Simulation summary

Formula  System  Theory  Remark  ΔEsw (switching barrier) [meV per formula unit]  Energy of the switched state relative to the initial state, with the dopant sites unchanged [meV per formula unit]  Spontaneous polarisation along c, taken as half the switched charge [μC/cm²]
polar orthorhombic (Pca21) HfO2 with Ca on 3.12% of the cation sites and compensating vacancies on 1.56% of the O sites  (001) film at -2% biaxial strain, one quasi-random Hf31CaO63 cell, uniform polarization reversal with oxygen crossing the cation planes, through Pbcm  r²SCAN+rVV10  not checked against measurements  147.4  -0.1  65.5